DFT-PBEsol run on cubic Mg4TiN4 (space group P-43m) (remark: without LO-TO splitting) finished: highest-frequency Γ mode without LO–TO splitting = 625 1/cm
DFT (LDA) run on 24R-SiC (space group R3m), uniaxial [0001] strain of -0.75% finished: a-axis lattice constant = 3.070 angstrom, lattice parameter c = 59.73 angstrom, mass density = 3.278 g/cm³, average nearest-neighbor distance = 1.872 angstrom, shortest Si nearest-neighbour distance = 1.871 angstrom, longest center-to-vertex distance in the Si coordination polyhedron = 1.878 angstrom [measured: unstrained SiC (21R, R3m): a = 3.08, c = 52.89 Å; unstrained SiC (alpha, wurtzite, P63mc): density 3.21 g/cm³ (300 K)]
RPBE run on orthorhombic SnGeO4 (space group Pmn2_1) finished: theoretical lowest direct bandgap = 0.751 eV
DFT-PBE run on GaAl4P5 (space group R3m), +1% biaxial strain in the (0001) plane finished: theoretical lowest direct bandgap = 1.976 eV
DFT-PBE run on Nd3CoGe2 (space group Pnma) finished: average volume per atom = 24.4 Å^3/atom
DFT-PBEsol run on rhombohedral GaAlB3N5 (space group R3m) finished: effective mass of electrons = 0.44 m_e
DFT-PBEsol run on orthorhombic InGaAlN3 (space group Cmc2_1), (010) plane strained biaxially by +1.5% finished: effective mass of electrons = 0.16 m_e
DFT (LDA) run on half-Heusler ScPtSb (space group F-43m) finished: elastic stiffness coefficient c44 = 69.74 GPa, Voigt-Reuss-Hill Poisson ratio ν_VRH = 0.303, longitudinal wave velocity of the polycrystalline aggregate = 4.696 km/s, polycrystalline shear wave velocity = 2.497 km/s, Debye temperature derived from elastic moduli = 303.2 K
DFT (r2SCAN) run on hexagonal HfV4C3 (space group P6_3/mmc) finished: a-axis lattice constant = 2.942 angstrom, lattice parameter c = 23.86 angstrom, mass density = 7.767 g/cm³, average nearest-neighbor distance = 2.152 angstrom, shortest C nearest-neighbour distance = 2.001 angstrom, longest center-to-vertex distance in the C coordination polyhedron = 2.095 angstrom
DFT-PBEsol run on rhombohedral LuAlO3 (space group R3c), +1.6% biaxial (0001) strain at constant perpendicular cell length finished: average nearest-neighbor distance = 1.962 angstrom, shortest Lu nearest-neighbour distance = 2.207 angstrom
DFT-PBEsol run on Hf2SSe2Te, free-standing 2D crystal, isotropic in-plane strain of +1.6% finished: average nearest-neighbor distance = 2.630 angstrom, out-of-plane distance between the outermost atoms = 3.405 angstrom, shortest Hf nearest-neighbour distance = 2.530 angstrom, longest center-to-vertex distance in the Hf coordination polyhedron = 2.888 angstrom
HSE06@PBE run on tetragonal YInN2 (space group I4_1/amd) finished: theoretical bandgap = 1.93 eV
MACE-MPA-0 (machine-learned potential) run on trigonal HfWMo2N4 (space group P3m1), at 5 GPa finished: average volume per atom = 10.4 Å^3/atom
DFT-PBE run on rhombohedral TiFeO3 (space group R3c), +1% biaxial (0001) strain at constant perpendicular cell length finished: average nearest-neighbor distance = 1.946 angstrom, shortest Ti nearest-neighbour distance = 1.913 angstrom, longest center-to-vertex distance in the Ti coordination polyhedron = 2.145 angstrom
DFT-PBEsol run on rock-salt BaSe finished: heat of formation = -2.07 eV per atom [measured: formation enthalpy -89 kcal/mol, or -1.93 eV/atom (298.15 K)]
DFT-PBEsol run on rhombohedral Zr3Si3N8 (space group R-3m) finished: heat of formation = -1.10 eV per atom
rSCAN run on orthorhombic IrPtSi2 (space group Pmm2) finished: DOS within ~0.4 eV of EF = 0.318 states/eV per atom
DFT (LDA) run on Bi2S3, free-standing 2D crystal, uniaxially strained by +6% along a shortest lattice vector, transverse dimensions unchanged finished: theoretical bandgap = 0.54 eV
rVV10 run on trigonal W4S2Se3Te3 (space group P3m1) finished: elastic stiffness coefficient c44 = 15.04 GPa, Voigt-Reuss-Hill Poisson ratio ν_VRH = 0.232
PET-MAD-S 1.6 (machine-learned potential) run on rhombohedral CdPtAs2 (space group R3m) (remark: without LO-TO splitting) finished: highest-frequency Γ mode without LO–TO splitting = 226 1/cm
SevenNet-0 (machine-learned potential) run on orthorhombic La2ScAl3O9 (space group Cmmm) finished: average volume per atom = 10.6 Å^3/atom
revPBE run on trigonal Pb3HfZrTiO9 (space group P3m1), +2% biaxial (0001) strain at constant perpendicular cell length finished: effective mass of electrons = 0.54 m_e
MACE-MPA-0+D3(BJ) (machine-learned potential) run on rhombohedral CuBiAsCl (space group R3m) (remark: without LO-TO splitting) finished: highest-frequency Γ mode without LO–TO splitting = 208 1/cm
SevenNet-0 (machine-learned potential) run on monoclinic Ni4Zn3Si3 (space group Pm) finished: average volume per atom = 12.9 Å^3/atom